| crystal | space group | system | method | remark | result |
|---|---|---|---|---|---|
| NaMo6Cl13 | P-1 | (01-1) surface, ending in Na (out of NaCl) over Cl (out of NaCl) and Cl, from the bulk band edges | r²SCAN+U+rVV10 | - | ionization energy 6.76 eV |
| Ba3AlB3O9 | R-3, no. 148 | Nd-for-Ba substitution (NdBa) | r²SCAN with HSE06 band edges | 4f levels left out | transition level above valence band (+1/0) 5.12 eV; transition level below conduction band (+1/0) 1.22 eV; transition level above valence band (0/-1) 5.56 eV; transition level below conduction band (0/-1) 0.78 eV |
| SnCd2GeP4 | I-4, no. 82 | Sn vacancy (VSn), at the chemical potential limit most favorable to the defect | r²SCAN with HSE06 band edges | further charges may be stable | formation energy with Fermi level at valence band top (charge +2) 1.08 eV; formation energy with Fermi level at valence band top (charge +1) 1.48 eV; formation energy with Fermi level at valence band top (charge 0) 1.88 eV; formation energy with Fermi level at valence band top (charge -1) 3.47 eV; formation energy with Fermi level at valence band top (charge -2) 4.93 eV; formation energy with Fermi level at valence band top (charge -3) 6.98 eV |
| PdF4 | Fdd2 | interstitial F, in equilibrium with the phases into which the crystal would decompose | r²SCAN with HSE06 band edges | - | formation energy with Fermi level in mid gap 2.42 eV |
| Ga2MgGeN4 | I-42m, no. 121 | Al-for-Mg substitution (AlMg) | r²SCAN with HSE06 band edges | - | transition level above valence band (+1/0) 3.39 eV; transition level below conduction band (+1/0) 0.03 eV |
| cubic Y2O3 | Ia-3 | F on O's site next to a vacancy of Y | HSE06 hybrid DFT | the host may rearrange around F_O–v_Y(+1) | binding energy (positive if they attract) (F_O(+1) + v_Y(0) → F_O–v_Y(+1)) 0.90 eV |
| MgCd2ZnTe4 | I-4 | (001) surface, ending in Mg (out of MgCd) over 2 Te, from the bulk band edges | HSE06 hybrid DFT | - | ionization energy 6.79 eV |
| SrLa2O4 (strontium lanthanum oxide) | Fd-3m, no. 227 | La antisite on the Sr site (LaSr), at the chemical potential limit most favorable to the defect | r²SCAN with HSE06 band edges | further charges may be stable | formation energy with Fermi level at valence band top (charge +1) -4.13 eV; formation energy with Fermi level at valence band top (charge -1) 6.08 eV |
| C | - | interstitial Zr diffusion, diamond-cubic, neutral | RPA+ on HSE06's orbitals | r2SCAN's barrier changed by +0.37 eV from the smaller supercell to the larger, so it may not be converged in the cell's size; r2SCAN's value in the smaller cell, where this and the later corrections are taken, differs from the larger cell's by 0.34 eV | migration barrier (in all three dimensions) 3.26 eV |
| (10-11) C14 Cr2Ti surface | P6_3/mmc, no. 194 | terminated by a half layer of Cr over TiCr | r2SCAN meta-GGA | - | work function 3.54 eV |
| (310) cubic TiLaO3 surface | - | terminated by a half layer of O over LaTiO | r2SCAN meta-GGA | - | work function 2.37 eV |
| (010) fergusonite NbLuO4 surface | C2/c, no. 15 | terminated by 2 O over Lu | r2SCAN meta-GGA | - | outer atoms move out from slab middle (O) -0.03 Å |